At the HISS level, a Ga dangling bond (backed by two As and one O) near the interface of Al2O3 on cation-terminated In0.5Ga0.5As(001) (0.3 Å into the In0.5Ga0.5As from interface 2, the lower cation-terminated (001) face of In0.5Ga0.5As against Al2O3) (remark: one site in one model; shallow levels aren't counted) shows a stable charge state q for E<sub>F</sub> anywhere in the In<sub>0.5</sub>Ga<sub>0.5</sub>As band gap of 1 e.